Computed values

At the PBEsol level, the band of the O-H stretch of weakly hydrogen-bonded OH bonded to Si (2 modes per cell) at the reacting site before the step Mo(CO)6 → Mo(CO)5* + CO on α-cristobalite SiO2(101) with a single-silanol density of 4.9 nm⁻² (1.6 nm² cell) shows an average interatomic distance in the bonds that stretch of 0.985 Å.
At the LAK on r2SCAN geometries level, an O atom (bonded to 3 In and 1 Ga; 3.36 Å from the defect) at an O vacancy (charge +2; the missing O was bonded to 1 In, 1 Ga and 1 Zn; nearest metals In at 2.1 Å, Ga at 2.3 Å, Zn at 2.4 Å, In at 3.0 Å and In at 3.4 Å) in InGaZnO4 with an amorphous structure (remark: such values missed their lab check; a learned potential made the glass; the sign means little, as η is near 1) shows a nuclear quadrupole coupling constant C_Q of ¹⁷O of 3.52 MHz.